| Crystal | System | Method | Remark | Shortest bond from adsorbate Cl to surface Si [Å] |
|---|---|---|---|---|
| atomic Cl adsorbed on Si-terminated CoSi2(111) precovered with 3.4 (EtCp) per nm² | 1.49 nm² surface supercell | rev-vdW-DF2 | the layer rearranges into a lower form than its reference | 2.18 |